orthorhombic indium vanadate by HSE06 => theoretical bandgap 4.71 eV
HfTaRe (space group Imma) by r2SCAN => theoretical bandgap 0.00 eV
Ni₃₇O₄₀ (space group I4/mmm, no. 139) by r2SCAN+U => theoretical bandgap 1.13 eV
Rh₅VMg₂B₂ (space group P4/mbm, no. 127) by PBEsol => theoretical bandgap 0.00 eV